{"formula": "tetragonal lanthanum cobalt germanide LaCoGe3", "sg": "I4mm", "case": "+2% (001) biaxial strain, out-of-plane dimension fixed", "xc": "PET-OMat-S (machine-learned potential)", "energy relative to the unstrained cell [meV/atom]": 10.03, "mean in-plane stress, positive in tension [GPa]": 4.016}
{"formula": "hexagonal boron nitride", "case": "-1.2% [1-100] uniaxial strain", "xc": "LDA", "energy relative to the unstrained cell [meV/atom]": 3.493, "uniaxial stress, positive in tension [GPa]": -10.51}
{"formula": "orthorhombic RbLi2BrCl2", "sg": "Immm", "case": "-1.6% [010] uniaxial strain", "xc": "LDA", "energy relative to the unstrained cell [meV/atom]": 0.649, "uniaxial stress, positive in tension [GPa]": -0.550}
{"formula": "rhombohedral Ga (gallium)", "sg": "R-3m", "case": "-0.75% biaxial strain parallel to (0001)", "xc": "r2SCAN", "remark": "doubtful", "energy relative to the unstrained cell [meV/atom]": 1.252}
{"formula": "trigonal Ga6NP5", "sg": "P3m1", "case": "-1% biaxial strain parallel to (0001)", "xc": "PET-OMat-S (machine-learned potential)", "energy relative to the unstrained cell [meV/atom]": 2.247, "mean in-plane stress, positive in tension [GPa]": -1.886}
{"formula": "rhombohedral rubidium ytterbium selenide RbYbSe2", "sg": "R-3m", "case": "+1% biaxial strain parallel to (0001)", "xc": "OFR2", "remark": "4f levels left out", "energy relative to the unstrained cell [meV/atom]": 1.486, "mean in-plane stress, positive in tension [GPa]": 0.858}
{"formula": "monoclinic C4H8N2O4", "sg": "C2/m", "case": "shear strain of +1.2% between the [100] and [010] directions", "xc": "r²SCAN+D3(BJ)", "energy relative to the unstrained cell [meV/atom]": 0.046, "shear stress [GPa]": 0.136}
{"formula": "tetragonal lanthanum nickel indium silicide La2Ni4InSi3", "sg": "P-4m2", "case": "-3% [100] uniaxial strain", "xc": "CHGNet 0.3.0 (machine-learned potential)", "energy relative to the unstrained cell [meV/atom]": 2.077, "uniaxial stress, positive in tension [GPa]": -1.376}
{"formula": "tetragonal vanadium cobalt antimonide V4Co5Sb5", "sg": "I-4", "case": "+2% biaxial strain parallel to (100)", "xc": "PET-OMat-S (machine-learned potential)", "energy relative to the unstrained cell [meV/atom]": 9.403, "mean in-plane stress, positive in tension [GPa]": 4.218}
{"formula": "In6GaN7", "sg": "R3", "case": "-1.2% uniaxial strain along [1-100]", "xc": "r2SCAN", "energy relative to the unstrained cell [meV/atom]": 1.215, "uniaxial stress, positive in tension [GPa]": -2.018}
{"formula": "tetragonal CrCoPt2 intermetallic", "sg": "P4/mmm", "case": "+4.5% biaxial strain parallel to (001)", "xc": "MACE-MPA-0 (machine-learned potential)", "energy relative to the unstrained cell [meV/atom]": 47.81, "mean in-plane stress, positive in tension [GPa]": 10.60}
{"formula": "tetragonal rubidium technetium oxide Rb3TcO4", "sg": "I-42m", "case": "-1% [100] uniaxial strain", "xc": "PBEsol", "energy relative to the unstrained cell [meV/atom]": 0.323, "uniaxial stress, positive in tension [GPa]": -0.480}
{"formula": "AgAuGa2Se4", "sg": "I-4", "case": "+2.25% uniaxial strain along [100], other dimensions held", "xc": "r2SCAN", "energy relative to the unstrained cell [meV/atom]": 2.975, "uniaxial stress, positive in tension [GPa]": 1.775}
{"formula": "tetragonal magnesium beryllium zinc telluride Mg2BeZn2Te5", "sg": "I-4m2", "case": "uniaxial [110] strain of -2.4%, laterally clamped", "xc": "MS0", "energy relative to the unstrained cell [meV/atom]": 3.521, "uniaxial stress, positive in tension [GPa]": -1.673}
{"formula": "orthorhombic CaMg2Ir intermetallic", "sg": "Cmcm", "case": "-0.5% biaxial strain parallel to (001)", "xc": "PET-OMAD-S (machine-learned potential)", "energy relative to the unstrained cell [meV/atom]": 0.336, "mean in-plane stress, positive in tension [GPa]": -0.478}
{"formula": "monoclinic Fe10CoPd intermetallic", "sg": "C2/m", "case": "-2% [010] uniaxial strain", "xc": "EAM (force field)", "energy relative to the unstrained cell [meV/atom]": 1.683, "uniaxial stress, positive in tension [GPa]": -2.235}
{"formula": "orthorhombic magnesium silver fluoride Mg2AgF5", "sg": "Cmcm", "case": "-2% biaxial strain parallel to (001)", "xc": "r²SCAN+D4", "energy relative to the unstrained cell [meV/atom]": 4.296, "mean in-plane stress, positive in tension [GPa]": -2.856}
{"formula": "β-tungsten", "case": "uniaxial [110] strain of -1.5%, laterally clamped", "xc": "PET-OMat-S (machine-learned potential)", "energy relative to the unstrained cell [meV/atom]": 5.290, "uniaxial stress, positive in tension [GPa]": -7.009}
{"formula": "rhombohedral Fe3Sn2 intermetallic", "sg": "R-3m", "case": "-3% biaxial strain parallel to (0001)", "xc": "PBEsol", "remark": "doubtful", "energy relative to the unstrained cell [meV/atom]": 30.18}
{"formula": "monoclinic Hf4Pt2In5 intermetallic", "sg": "P2/m", "case": "-2.25% biaxial strain parallel to (001)", "xc": "PET-OMAD-S (machine-learned potential)", "energy relative to the unstrained cell [meV/atom]": 5.577, "mean in-plane stress, positive in tension [GPa]": -2.342}
{"formula": "rhombohedral gold tin antimonide Au2SnSb2", "sg": "R-3m", "case": "-1.5% biaxial strain parallel to (0001)", "xc": "MACE-MPA-0 (machine-learned potential)", "energy relative to the unstrained cell [meV/atom]": 1.260, "mean in-plane stress, positive in tension [GPa]": -0.526}
{"formula": "monoclinic ordered Sr0.5Ca0.5PdAl2Si", "sg": "C2", "case": "-1.2% biaxial strain parallel to (100)", "xc": "PET-OMat-S (machine-learned potential)", "energy relative to the unstrained cell [meV/atom]": 2.660, "mean in-plane stress, positive in tension [GPa]": -1.839}
{"formula": "87R-silicon carbide", "case": "-0.75% [1-100] uniaxial strain", "xc": "r2SCAN", "energy relative to the unstrained cell [meV/atom]": 0.910, "uniaxial stress, positive in tension [GPa]": -3.768}
{"formula": "tetragonal In7P5As2", "sg": "I-4m2", "case": "+3% biaxial strain parallel to (100)", "xc": "GFN1-xTB (tight binding)", "energy relative to the unstrained cell [meV/atom]": 15.14, "mean in-plane stress, positive in tension [GPa]": 2.998}
{"formula": "monoclinic Ag2ZnSiSSe3", "sg": "Cm", "case": "+1.2% biaxial strain parallel to (001)", "xc": "PET-OMAD-S (machine-learned potential)", "energy relative to the unstrained cell [meV/atom]": 1.609, "mean in-plane stress, positive in tension [GPa]": 0.962}
{"formula": "tetragonal ordered In4.5Ga0.5Pb", "sg": "P4/mmm", "case": "+1.5% biaxial strain parallel to (010)", "xc": "BEEF-vdW", "remark": "doubtful", "energy relative to the unstrained cell [meV/atom]": 2.721}
{"formula": "Pb2CdSnTe4", "sg": "R3m", "case": "-1.5% uniaxial strain along [0001]", "xc": "r2SCAN", "energy relative to the unstrained cell [meV/atom]": 0.987, "uniaxial stress, positive in tension [GPa]": -0.619}
{"formula": "orthorhombic Ag2GeTe3", "sg": "Cmc2_1", "case": "-4.5% (100) biaxial strain, out-of-plane dimension fixed", "xc": "CHGNet 0.3.0 (machine-learned potential)", "remark": "doubtful: it relaxed to a cell whose proportions differ from the given one's by over 8%", "energy relative to the unstrained cell [meV/atom]": 13.97, "mean in-plane stress, positive in tension [GPa]": -1.233}
{"formula": "Ba6ZrO8", "sg": "Fm-3m", "case": "+6.75% shear strain between [110] and [001]", "xc": "r2SCAN", "energy relative to the unstrained cell [meV/atom]": 12.00, "shear stress [GPa]": 2.727}
{"formula": "rhombohedral tin lead selenide SnPb4Se5", "sg": "R-3m", "case": "-1.2% [1-100] uniaxial strain", "xc": "PBEsol", "energy relative to the unstrained cell [meV/atom]": 0.644, "uniaxial stress, positive in tension [GPa]": -0.606}
{"formula": "monoclinic CsUO3Br", "sg": "P2_1/m", "case": "+2% [010] uniaxial strain", "xc": "r2SCAN", "energy relative to the unstrained cell [meV/atom]": 2.287, "uniaxial stress, positive in tension [GPa]": 1.476}
{"formula": "moganite (silicon dioxide)", "sg": "C2/c", "case": "+1.6% biaxial strain parallel to (010)", "xc": "non-SCC DFTB (tight binding)", "energy relative to the unstrained cell [meV/atom]": 1.132, "mean in-plane stress, positive in tension [GPa]": 0.883}